crystal & symmetry & method & result \\
\hline
Ra3SnS4 & Cmc21 & r²SCAN+rVV10 & density-of-states mass of the electrons 1.65 mₑ; electron mass in the lightest direction 0.66 mₑ; electron mass in the heaviest direction 1.16 mₑ; electrons' distance to the next band at their edge 0.01 eV; density-of-states mass of the holes 0.97 mₑ; hole mass in the lightest direction 0.61 mₑ \\
GeNF & P213 & r²SCAN & net moment 0.0 μB per atom \\